Rh(CH₂CHCH₂) adsorbed on a MnP-type RhSi(011) slab (axes b < a < c), Si-terminated and precovered with 15.2 Si per nm², 1.58 nm² cell
functional: rev-vdW-DF2
shortest bond from adsorbate Rh to surface Si: 2.35 Å
longest Rh-C bond length within the adsorbate: 2.31 Å
C-H bond length within the adsorbate: 1.09 Å
longest C-C bond length within the adsorbate: 1.42 Å